Calculated properties

DFT-r2SCAN run on TaSr2P2 [P-1] finished: volumetric mass density = 4.56 g/cc, E_compound − E_competing phases = 127 meV/atom, cohesive energy of the solid = 4.68 eV per atom, DOS at EF = 0.21 per eV per atom
r2SCAN+rVV10 run on Tl8KSbTe6 [I4/m] finished: volumetric mass density = 8.12 g/cc, E_compound − E_competing phases = -1 meV/atom, cohesive energy of the solid = 2.77 eV per atom
r2SCAN+rVV10 run on Ni4YPSe4 [C2/m] finished: volumetric mass density = 5.68 g/cc, E_compound − E_competing phases = 231 meV/atom, cohesive energy of the solid = 4.48 eV per atom, DOS at EF = 0.70 per eV per atom
DFT-r2SCAN run on Ga2Ge [P4/mmm] finished: volumetric mass density = 6.14 g/cc, E_compound − E_competing phases = 206 meV/atom, cohesive energy of the solid = 2.98 eV per atom, DOS at EF = 0.41 per eV per atom